Calculated properties

formula, space group, case, functional, remark, result
LaPb2, Cmmm, -, DFT (PBEsol), -, volume 30 Å³/atom
TaNb2SiC4, P3m1, P3m1 order with 30% unlike pairs, BEEF-vdW, -, calculated energy band gap 0.0 eV
MgGa2GeN4, Pmm2, -, mBJ, -, calculated energy band gap 2.2 eV
Cd2GeSiAs4, P1, -, DFT (PBEsol), doubtful: two programs disagree under PBEsol, volume 25 Å³/atom
Ca2IrGaO6, C2/m, +1.5% biaxial strain in the (010) plane, DFT (PBEsol), -, total magnetic moment per atom 0.2 Bohr magnetons per atom
Ta4Mo2C3, P3m1, -, DFT-LDA, "doubtful: the average over energy may be far from the value at the Fermi level itself, and can even change the other way", density of states within about 0.2 eV of the Fermi energy 0.357 states/eV per atom
wurtzite-derived Mg2PN3, -, "+1.5% uniaxial strain along [001], other dimensions held", N12, -, median energy of optical excitations 9.083 eV; E_strained − E_unstrained 1.461 meV atom⁻¹; uniaxial tensile stress (negative in compression) 3.241 GPa
Cs3NiO2, P42/mnm, -, WC, -, total magnetic moment per atom 0.2 Bohr magnetons per atom